AgLiS2 (Pnnm) / PBEsol / longest distance from Ag to its first shell of neighbours: 2.389 Å
wurtzite beryllium monoxide (P6_3mc), sheared by +3.38% between the [0001] and [11-20] axes / PBE / theoretical band gap: 7.58 eV [measured: unstrained BeO (P63mc): band gap = 10.6 eV]
wurtzite cadmium(II) selenide / LDA / lowest optical phonon at the zone centre (negative if imaginary): 24.03 cm⁻¹
HfSn3Te8 (P-3m1) / PBE+D3(BJ) / density: 7.145 g/cm³ / mean distance to the nearest neighbour: 2.918 Å / lattice constant a: 8.374 Å / lattice constant c: 5.953 Å / mean distance from the Te site to its 3 nearest neighbours: 2.974 Å
ordered PbS0.125Se0.875 (Amm2), [100] axis strained uniaxially by +1% / rev-vdW-DF2 (remark: doubtful) / energy relative to the unstrained cell: 1.061 meV/atom
cubic barium metatitanate, (001)-plane biaxial strain: +1.6%, cell clamped out of plane / r2SCANh / theoretical band gap: 2.85 eV [measured: unstrained BaTiO3 (Pm-3m): band gap = 3.41 eV (thermal gap from high-temperature equilibrium conductivity (above 600 C), conductivity minimum vs PO2)]
MnSe3Sn (R3) / PBE / volume: 24.8 Å³ per atom
NbReS2Se2 (P-6m2), 6 GPa / PBE+D3(BJ) / volume: 17.4 Å³ per atom
Co3Pt2Cu3 (P4mm), +5.4% shear strain between [001] and [110] / PBEsol / net magnetic moment: 0.72 μB per atom
Ag3CoIn2O6 (C2/m), lattice parameters set to Na3In2CoO6 values / r2SCAN / mean distance to the nearest neighbour: 2.077 Å / mean distance from the Ag site to its 6 nearest neighbours: 2.452 Å
RbTi2CP (P4mm) / PET-OMAD-S (machine-learned potential) / volume: 22.6 Å³ per atom
HfO9Pb3Ti2 (P4/mmm) / PBE (remark: doubtful) / hole mass (harmonic mean over directions): 0.452 m_e
CMoSZr (P3m1), P3m1 chemical order, 50% hetero-pairs / PBEsol / density of states within about 0.4 eV of the Fermi level: 0.517 states/eV per atom / energy relative to the P-6m2 order with 100% unlike pairs: 20.29 meV/atom
ordered Si0.5Ge0.5 (P-3m1), (11-20)-plane biaxial strain: +2.4% / LDA / lowest optical phonon at the zone centre (negative if imaginary): 80.07 cm⁻¹
L12 FePd3 (Pm-3m) / LDA / density of states within about 0.2 eV of the Fermi level: 1.003 states/eV per atom / mean Fermi velocity: 2.740 10⁵ m/s / spin polarisation near the Fermi level: -46.87 % / largest spin moment on one atom: 3.210 μB [measured: ordered moment = 2.73 μB (Cu3Au type, for Fe, 300 K, neutron diffraction and magnetization)]
IrNi5Pt2Si8 (Pm), (001)-plane biaxial strain: -2.4% / PBEsol / volume: 12.5 Å³ per atom
GaAlAs2 (Cm) / PBEsol / lattice constant a: 14.91 Å / lattice constant b: 4.015 Å / lattice constant c: 6.939 Å / density: 4.452 g/cm³ / mean distance to the nearest neighbour: 2.458 Å / β of the conventional cell: 117.7 °
ordered Mg0.5Zn0.5O (Pmn2_1), [010] axis strained uniaxially by -1% / revPBE+D3 / volume: 12.4 Å³ per atom
Cu7In4Pd (P-3m1), [11-20] axis strained uniaxially by +0.5% / PBEsol / density of states within about 0.4 eV of the Fermi level: 0.232 states/eV per atom / energy relative to the unstrained cell: 0.028 meV/atom / uniaxial stress, positive in tension: 0.220 GPa
S6SiZn4 (Cc) / PW91 / hole mass (harmonic mean over directions): 0.659 m_e
iron monoselenide (FeSe), two-dimensional (2D) nanosheet / PBE (remark: doubtful) / work function: 4.38 eV
ditantalum pentoxide (Ta2O5) (I4/mmm) / PW91 / theoretical band gap: 1.68 eV [measured: Ta2O5 (phase not stated): band gap = 4.1 eV (approximate value)]
ordered Ta0.5Nb0.5Al3 (C2/m) / PET-OMat-S (machine-learned potential) / bulk modulus: 126 GPa
ordered Sn0.5Si0.5O2 (I-4) / SevenNet-0 (machine-learned potential) / bulk modulus: 18 GPa